Computed values

SrCu2ZnAl (Imm2, #44) was studied in r2SCAN, where its calculated VBM–CBM gap equals 0.0 eV.